Calculations on the reaction OH* + FC6H4NH2 → C6H5FN* + H2O on amorphous Al<sub>2</sub>O<sub>3</sub> surface with an OH density of 7.2 nm⁻² (lateral cell area 1.11 nm², under 10 Pa of gas) with transition-state theory on optB88-vdW//r2SCAN+rVV10 (remark: r2SCAN+rVV10 missed its lab check on sticking probabilities; one patch of a glass that a learned potential made; the slab has a lower form) yield a log10 of the net rate per site in s⁻¹, ignoring competing reactions (150 °C) of -4.3, a log10 of the net rate per site in s⁻¹, ignoring competing reactions (250 °C) of -2.0, a log10 of the net rate per site in s⁻¹, ignoring competing reactions (350 °C) of -1.9 and a log10 of the net rate per site in s⁻¹, ignoring competing reactions (450 °C) of -1.9.
With transition-state theory on optB88-vdW//r2SCAN+rVV10, we obtain for the reaction O-H* + EtI → O-C2H5* + HI (EtI = iodoethane) on methylated a-SiO<sub>2</sub> slab modeling SiOCH, bearing 2.8 Si-CH<sub>3</sub> groups and 1.4 OH groups per nm² (lateral cell area 1.45 nm², under 10 Pa of gas) (remark: r2SCAN+rVV10 missed its lab check on sticking probabilities; one patch of a glass that a learned potential made; the slab may have a lower form) a log10 of the net rate per site in s⁻¹, ignoring competing reactions (150 °C) of -15.5, a log10 of the net rate per site in s⁻¹, ignoring competing reactions (250 °C) of -12.4, a log10 of the net rate per site in s⁻¹, ignoring competing reactions (350 °C) of -10.3 and a log10 of the net rate per site in s⁻¹, ignoring competing reactions (450 °C) of -8.8.